HSE06 hybrid DFT gives the IrPTe (001) surface (No. 198) (15.1 Å film) a surface energy σ of 1.29 J/m2.

r2SCAN+SOC gives Hf3Zr13W2P18 (No. 5) (far pair) an average DOS within approximately ±0.4 eV of the Fermi level of 0.517 states/eV per atom.

r2SCAN+rVV10 predicts that Nb substituting for Pt in 1T-PtS2 (P-3m1) (1 in 9) has a ΔE_sub of -1.00 eV.

EAM (force field) gives the (100) surface of FePt2Ni6 (C2/m) (7.7 Å film) a surface energy σ of 2.45 J/m2.